| compound | symmetry | system | method | remark | result |
|---|---|---|---|---|---|
| Al4Zr3C6 | R-3m | - | DFT (PBE) | - | density of states within about 0.4 eV of the Fermi level 0.155 states/eV per atom |
| orthorhombic Si4TaW | Cmmm | niobium dopant on a tantalum site, 1 in 6 | DFT (PBEsol) | - | density of states within about 0.4 eV of the Fermi level 0.253 states/eV per atom |
| cubic Co4NbTi | F-43m | - | DFT (PBEsol) | - | density of states within about 0.4 eV of the Fermi level 1.447 states/eV per atom; spin polarisation near the Fermi level -7.44 %; largest spin moment on one atom 0.313 μB |
| orthorhombic Si6TaW2 | Fmmm | neutral silicon-on-tungsten antisite defect, 27-atom cell | DFT (PBE) | - | density of states within about 0.4 eV of the Fermi level 0.267 states/eV per atom |
| hcp Ag | - | under -0.75% of biaxial strain in the (0001) plane | SCC-DFTB (tight binding) | - | density of states within about 0.4 eV of the Fermi level 0.305 states/eV per atom |
| orthorhombic ordered Sn0.2Ge0.8 | Imm2 | - | DFT (PBEsol) | - | density of states within about 0.4 eV of the Fermi level 0.064 states/eV per atom |
| TaSi3C4 | P3m1 | - | DFT (PBEsol) | - | density of states within about 0.4 eV of the Fermi level 0.229 states/eV per atom |
| monoclinic ordered Hf0.5Zr0.25Ti0.25N | C2/m | neutral titanium vacancy, 32-atom cell | DFT (PBEsol) | doubtful: it relaxed to a cell whose proportions differ from the given one's by over 8% | density of states within about 0.4 eV of the Fermi level 0.299 states/eV per atom |
| Au3Cu3Sn5Bi | P3m1 | - | DFT (PBEsol) | - | density of states within about 0.4 eV of the Fermi level 0.358 states/eV per atom |
| rhombohedral B2TaZr | R-3m | - | DFT (PBE) | - | density of states within about 0.4 eV of the Fermi level 0.347 states/eV per atom |
| rhombohedral CoO2Pt | R-3m | neutral platinum-on-cobalt antisite defect, 28-atom cell | DFT (PBE) | doubtful | density of states within about 0.4 eV of the Fermi level 0.310 states/eV per atom |
| hexagonal MoS4Zr | P-6m2 | neutral zirconium-on-molybdenum antisite defect, 24-atom cell | GFN1-xTB (tight binding) | doubtful: it relaxed to a cell whose proportions differ from the given one's by over 8% | density of states within about 0.4 eV of the Fermi level 0.405 states/eV per atom |
| monoclinic NbSi4W | C2/m | hafnium dopant on a niobium site, under -3% of biaxial strain in the (001) plane ({101} on the underlying tetragonal axes), 16.7% Hf | MS2 | - | density of states within about 0.4 eV of the Fermi level 0.245 states/eV per atom |
| tetragonal OSn | - | indium dopant on a tin site, 6.25% In | PBE+D3(BJ) | - | density of states within about 0.4 eV of the Fermi level 0.095 states/eV per atom |
| orthorhombic ordered Ta0.25Nb0.75P | Pmm2 | zirconium dopant on a niobium site (site 3 of 3), under -1.2% of biaxial strain in the (010) plane ({100} on the underlying tetragonal axes), 1 in 12 | r2SCAN meta-GGA | doubtful: the average over energy may be far from the value at the Fermi level itself, and can even change the other way | density of states within about 0.4 eV of the Fermi level 0.308 states/eV per atom |
| rhombohedral C5Hf2WZr2 | R-3m | nitrogen dopant on a carbon site (next to 6 Zr), 6.67% N | r2SCAN meta-GGA | doubtful: the cells may differ in a second way, such as a distortion that only some of them made, so their differences needn't come from the stated change | density of states within about 0.4 eV of the Fermi level 0.195 states/eV per atom |
| LiLaIn6 | P4/mmm | - | r2SCAN meta-GGA | - | density of states within about 0.4 eV of the Fermi level 0.434 states/eV per atom |
| orthorhombic Se | Pbam | chlorine substitutional, 1 in 32 | DFT (PBE) | doubtful | density of states within about 0.4 eV of the Fermi level 0.445 states/eV per atom |
| trigonal C2SiW | P3m1 | molybdenum dopant on a tungsten site (site 2 of 2), 1 in 8 | r2SCAN+rVV10 | doubtful: the cells may differ in a second way, such as a distortion that only some of them made, so their differences needn't come from the stated change | density of states within about 0.4 eV of the Fermi level 0.340 states/eV per atom |
| tetragonal Cr2Si2Th | I4/mmm | hafnium dopant on a thorium site, 1 in 5 | DFT (PBEsol) | - | density of states within about 0.4 eV of the Fermi level 0.810 states/eV per atom; net spin moment of the cell 0.000 μB; largest spin moment on one atom 1.878 μB |
| hexagonal MoS2Se2Ta | P-6m2 | neutral tantalum vacancy, under -3% of biaxial strain in the (0001) plane (on the ordered crystal's own axes), 24-atom cell | DFT-LDA | - | density of states within about 0.4 eV of the Fermi level 0.223 states/eV per atom |
| B1 AsY | - | - | DFT (PBE) | - | density of states within about 0.4 eV of the Fermi level 0.114 states/eV per atom |
| MoWN2 | P-6m2 | Sn substituting for Mo (site 1 of 2), 11.1% Sn | DFT (PBEsol) | - | density of states within about 0.4 eV of the Fermi level 0.409 states/eV per atom |
| cubic perovskite CuF3K | - | gold dopant on a copper site, 14.3% Au | revPBE+D3(BJ) | - | density of states within about 0.4 eV of the Fermi level 0.311 states/eV per atom |